First-principles data

## CoCuZnGa(210) (F-43m)
r²SCAN results
E_vac − EF: 4.5 eV

## PrRu2Si2(112) (P4/nmm)
r²SCAN results
E_vac − EF: 4.1 eV

## V3Re4Al (I4/mmm), (116) surface
r²SCAN results
E_vac − EF: 4.6 eV

## Zr2VAl3 (P4/mmm), (111) surface
r²SCAN results
E_vac − EF: 3.8 eV